Calculated properties

- MeOH adsorbed on bare WC(0001), ending in W, molecular adsorbate, areal density 1.14 nm⁻²: r2SCAN+rVV10 distortion energy of the surface on adsorption 0.06 eV, ΔE<sub>def</sub> of the adsorbate 0.02 eV, interaction energy of the strained adsorbate and surface in the distortion/interaction analysis -1.09 eV, nonlocal dispersion component of E<sub>ads</sub> -0.24 eV, change in vibrational zero-point energy (ZPE) due to adsorption 0.05 eV, highest harmonic wavenumber of the adsorbate 3679 cm⁻¹